First-principles data

compound	symmetry	system	theory	remark	net magnetic moment μ [μB per atom]
RuIr2Co	I4/mmm	(100) surface, 7.5 Å film	vdW-DF2	doubtful: the cells may be in different spin or electronic states, so their differences needn't come from the stated change	0.13
NbFeSe2	P21/c	sheet, 1 layer	r²SCAN	-	0.49
(11-20) Co3Zn surface	R-3m	5.0 Å film	PBEsol	-	1.24
(110) HfNi8 surface	I4/mmm	10.7 Å film	HSE06	-	0.49